First-principles data

trigonal strontium ruthenium oxide SrRuO₃ (#150) by DFT-r2SCAN → density 5.55 g/cm^3, ΔE vs. competing phases 53 meV atom⁻¹, cohesive energy per atom 5.32 eV/atom; vs observed: SrRuO3 (orthorhombic, Pnma): density 6.484 g/cm³
orthorhombic Hf₂NiSi₄SbTe (#65) by DFT-r2SCAN → density 8.05 g/cm^3, ΔE vs. competing phases 36 meV atom⁻¹, cohesive energy per atom 5.08 eV/atom, density of states at the Fermi energy 0.16 per eV per atom
rhombohedral Zn₃Ga₂₄N₂₇H₂ (#160) by DFT-r2SCAN → density 5.94 g/cm^3, ΔE vs. competing phases 72 meV atom⁻¹, cohesive energy per atom 4.17 eV/atom, density of states at the Fermi energy 0.15 per eV per atom
Hf4ZnC2Bi2 (R3m) by DFT-r2SCAN → density 11.42 g/cm^3, ΔE vs. competing phases 41 meV atom⁻¹, cohesive energy per atom 5.81 eV/atom, density of states at the Fermi energy 0.33 per eV per atom
tetragonal Ir₄BeB₂P (#140) by DFT-PBEsol → density 15.38 g/cm^3, ΔE vs. competing phases 230 meV atom⁻¹, density of states at the Fermi energy 0.35 per eV per atom
monoclinic gallium sulfide Ga₂S₃ (#12) by DFT-r2SCAN → density 4.01 g/cm^3, ΔE vs. competing phases 109 meV atom⁻¹, cohesive energy per atom 3.59 eV/atom; vs observed: Ga2S3 (Cc): density 3.7 g/cm³, cohesive energy 3.92 eV per atom (heats of formation)
hexagonal molybdenum technetium carbide Mo₂Tc₂C₃ (#194) by DFT-r2SCAN → density 9.34 g/cm^3, ΔE vs. competing phases 22 meV atom⁻¹, cohesive energy per atom 6.77 eV/atom, density of states at the Fermi energy 0.32 per eV per atom
hexagonal CsTi₂₄Ta₆Ga₉C₁₈O₆ (#189) by DFT-r2SCAN → density 6.43 g/cm^3, ΔE vs. competing phases 35 meV atom⁻¹, density of states at the Fermi energy 0.29 per eV per atom
monoclinic Ba₂Te₃Se₃ (#8) by DFT-r2SCAN → density 5.81 g/cm^3, ΔE vs. competing phases 16 meV atom⁻¹, cohesive energy per atom 3.51 eV/atom
Li2YSiN3 (C2/m) by DFT-r2SCAN → density 3.52 g/cm^3, ΔE vs. competing phases 156 meV atom⁻¹, cohesive energy per atom 4.96 eV/atom
Fe2SnSe5 (P21/c) by r2SCAN+rVV10 → density 6.78 g/cm^3, ΔE vs. competing phases 84 meV atom⁻¹, cohesive energy per atom 3.67 eV/atom
TlInF4 (P21/m) by r2SCAN+rVV10 → density 6.67 g/cm^3, ΔE vs. competing phases 8 meV atom⁻¹, cohesive energy per atom 3.99 eV/atom
tetragonal Rb₂MgSnSe₂S₂ (#113) by r2SCAN+rVV10 → density 3.97 g/cm^3, ΔE vs. competing phases 27 meV atom⁻¹, cohesive energy per atom 3.51 eV/atom
orthorhombic SrSmCdPSe₂ (#62), no spin by r2SCAN+rVV10 → density 5.71 g/cm^3
hexagonal intermetallic YRh₃ (#194) by DFT-r2SCAN → density 9.65 g/cm^3, ΔE vs. competing phases -18 meV atom⁻¹, cohesive energy per atom 5.71 eV/atom, density of states at the Fermi energy 0.81 per eV per atom
rhombohedral cesium neodymium telluride CsNdTe₂ (#166) by vdW-DF-cx → density 5.49 g/cm^3, ΔE vs. competing phases -87 meV atom⁻¹